First-principles data

formula; symmetry; theory; formation energy [eV/atom]
Gd₁₂Co₄GaAl; Immm; PBE+U; -0.20